{"formula": "amorphous InGaZnO4 of low density (4.75 g/cm³)", "case": "Ga atom (bonded to 4 O; 3.64 Å from the defect) at an O vacancy holding two H (charge +2; as one H on metal and a hydroxyl; the missing O was bonded to 2 In and 1 Zn; nearest metals In at 2.0 Å, Zn at 2.5 Å, Zn at 2.8 Å, Zn at 3.7 Å and Ga at 4.0 Å)", "xc": "HSE06 on r²SCAN geometries", "remark": "such values missed their lab check; a learned potential made the glass; includes a lasting rearrangement of the glass", "⁷¹Ga quadrupole coupling constant (C_Q) [MHz]": -12.3}